| crystal | space group | case | theory | calculated bandgap [eV] |
|---|---|---|---|---|
| InAlO3 | - | (100) film, about 10 Å thick (on the ordered crystal's own axes) | MS-PBEl | 2.15 |
| NaLiZnSe2 | C2/m | - | HISS | 3.20 |